First-principles data

At the HSE06 at r2SCAN's lattice level, the chlorine–phosphorus complex (Cl$_{C}$–P$_{Si}$) in 4H-CSi (4H polytype, charge 0, Cs symmetry) shows a mean distance from P to 3 C neighbours (for the defect's P) of 1.809 Å.